Computed values

YNb2Pd9 in P4/mmm, W substituting for Nb, 1 in 8; r2SCAN+SOC; density of states within about 0.4 eV of the Fermi energy: 0.840 states/eV per atom
Zr2Si in I4/mcm, Na substituting for Si, 12.5% Na; HISS; density of states within about 0.4 eV of the Fermi energy: 0.384 states/eV per atom
Pd5Mn2Mg in #12, Cd replacing Pd (next to 2 Mg, 4 Mn and 6 Pd), 1 in 20; GGA-PBEsol (remark: doubtful: it relaxed to a cell whose proportions differ from the given one's by over 8%); density of states within about 0.4 eV of the Fermi energy: 0.483 states/eV per atom; spin polarization around the Fermi energy: 0.69 %; total magnetization of the cell: 0.398 μ_B; largest atomic spin magnetic moment: 3.706 μ_B
ZnTi3C2 MAX phase, Hf replacing Ti (3-fold site), 1 in 24; r²SCAN; density of states within about 0.4 eV of the Fermi energy: 0.434 states/eV per atom